Computed values

| Compound | System | Functional | Remark | Preferred charge state for a Fermi level at the valence band top of amorphous In₂O₃ [e] | Stable defect charge for the Fermi level at the bottom of the conduction band of amorphous In₂O₃ [e] |
|---|---|---|---|---|---|
| Al_In + F near the interface of amorphous HfO₂ on amorphous In₂O₃ | 0.3 Å into the a-In₂O₃ from interface 1 | TASK | one site in one model; shallow levels aren't counted; the passivant doesn't stay bonded at the defect; its depth differs with its charge | 0.00 | -1 |